Calculated properties

Task: estimate the r2SCAN with HSE06 band edges result for interstitial Sc in KScO2 (R-3m) (remark: further charges may be stable).
Answer: ε(+3/+1) − Ev 3.89 eV and Ec − ε(+3/+1) 1.47 eV